First-principles data

We ran DFT (PBEsol) on a 2D sheet of silver monobromide and found that its electron affinity is 4.58 eV.
When Pb3CdSe2Te2 (R3m) (+0.75% shear strain between [11-20] and [1-100]) is calculated with DFT (PBEsol) (remark: doubtful), the mean electron mass is 0.18 m_e.
When B1 barium monoselenide (ε_biax = +0.8% in the (001) plane) is calculated with MACE-MPA-0 (machine-learned potential), the lowest optical phonon at the zone centre (negative if imaginary) is 98.72 cm⁻¹.
We ran DFT (PBE) on ScMnNiGa2 (#129) and found that its volume is 15.8 Å³/atom.
When Pt3LiPd (#11) is calculated with DFT-LDA, the density of states within about 0.4 eV of the Fermi level is 0.856 states/eV per atom.
When HfGeSi2O8 (#1) is calculated with r2SCAN meta-GGA, the volume is 9.9 Å³/atom.
When ordered Cs2Hf0.5Ti0.5Cl6 (#166) is calculated with DFT (PBEsol), the energy of formation is -2.03 eV/atom.
We ran HSE06@PBE on ordered ZnS0.5Se0.5 (#156) (under uniaxial strain of -1.5% in the [0001] direction) and found that its calculated band gap is 2.71 eV.
When SrSnZr2O6 (#123) is calculated with WC, the calculated smallest direct gap is 2.875 eV.
We ran r2SCAN+D3(BJ) on WSe3 (P4/ncc) and found that its calculated smallest direct gap is 0.598 eV.
We ran DFT (PBEsol) on normal spinel magnesium gallium oxide (ε_biax = -2% in the (001) plane) and found that its static permittivity is 9.9. In experiments on unstrained MgGa2O4 (spinel, Fd-3m), the static permittivity is 11.7.
We ran PBEsol+U on rhombohedral bismuth iron oxide (pressure: 15 GPa) (remark: doubtful) and found that its hole mass (harmonic mean over directions) is 1.362 m_e.
We ran DFT (PBEsol) on Na3LiI4 (P-43m) and found that its hole mass (harmonic mean over directions) is 1.343 m_e.
When TaSiC2 (#156) is calculated with r2SCAN meta-GGA, the volume is 12.0 Å³/atom.
When In2GaAl2Sb5 (Cm) (-3% biaxial strain in the (001) plane) is calculated with r2SCAN meta-GGA, the hole mass (harmonic mean over directions) is 0.132 m_e, the energy relative to the unstrained cell is 16.84 meV/atom and the mean in-plane stress, positive in tension is -2.920 GPa.
When rutile titanium(IV) oxide is calculated with DFT (PBE), the calculated band gap is 1.77 eV. Measurements on TiO2 (P42/mnm) find a band gap of 3.0 eV (rutile, direct).